Within transition-state theory on optB88-vdW//r2SCAN+rVV10 (no better than guessing on published processes), the initial uptake of trihydrido(trimethylamine)aluminium with no inhibitor on bare TiN(100) against amorphous SiO2 terminated by 4.1 OH per nm² (P_prec = 10 Pa) (remark: r2SCAN+rVV10 missed its lab check on sticking probabilities; first steps on ideal surfaces, not a film's selectivity; one patch of a glass that a learned potential made; the slab has a lower form; this approach missed its lab check on selectivity; uptake on TiN(100) may be too high) is found to have a log10 of the uptake rate on TiN(100) over that on SiO2 (150 °C) of 0.0 and a log10 of the uptake rate on TiN(100) over that on SiO2 (250 °C) of 0.0.